Crystal	Space group	System	Functional	Result
K3Al12O4N10	I-4m2, tetragonal	(001) slab	r2SCAN+rVV10	surface energy 0.55 J/m2
Ni4Nb2O9	Pbcn	neutral Ni vacancy	r2SCAN+U	change of the net moment by a vacancy 4 μB
Sn7Nb12O44	P-1, triclinic	ion: Cu, by: interstitial, directions: 1	a learned potential (on structures that it relaxed and DFT didn't)	migration barrier for interstitial Cu along the easiest path, by a learned potential 1.96 eV
AuAl7F24	P-1	no spin	r2SCAN0	density 4.03 g/cm³
Ti15Sn4MoO40	P1, triclinic	-	r2SCANh	volume 10.8 Å³/atom
K2LiLuH6	Fm-3m, cubic	-	DFT (r2SCAN)	shear modulus 17 GPa; Young's modulus 40 GPa
SrZnSi	P63/mmc, hexagonal	(0001) slab	DFT (r2SCAN)	work function 1.73 eV
La5Th3Ge6	Amm2, orthorhombic	-	DFT (r2SCAN)	density 7.81 g/cm³; energy above competing phases 128 meV/atom; cohesive energy 5.12 eV/atom; states at Fermi level 0.75 per eV per atom
Mg3W2Mo2N8H2	P-3m1, trigonal	-	hybrid DFT (HSE06)	theoretical least direct gap 2.32 eV; theoretical band gap with spin-orbit coupling 0.93 eV
Pr12Ni6Tl	Im-3	-	DFT (r2SCAN)	formation energy -0.25 eV/atom
Lu3As5O12	R3, rhombohedral	(10-10) slab	DFT (r2SCAN)	surface energy 0.74 J/m2
Ba2Ag6As5	I4/mmm, tetragonal	-	DFT (r2SCAN)	net magnetic moment 0.00 μB/atom
WOs5Al7	I4mm, tetragonal	-	DFT (r2SCAN)	spin polarisation of the current, negative for the minority spin 0.00 %; lowest plasma frequency of any direction 0.26 eV; highest plasma frequency of any direction 4.51 eV; resistivity times mean free path 22.6 10⁻¹⁶ Ω m²; resistivity times mean free path, along the best axis 15.1 10⁻¹⁶ Ω m²; root-mean-square Fermi velocity 5.94 10⁵ m/s
CoSnIrTe2S	P21, monoclinic	-	hybrid DFT (HSE06)	theoretical least direct gap 1.07 eV
BaCaIr4	P-3m1, trigonal	-	DFT (r2SCAN)	formation energy -0.30 eV/atom
Ti3SnC2 MAX phase	P63/mmc	(0001) surface	DFT (r2SCAN)	surface energy 1.80 J/m2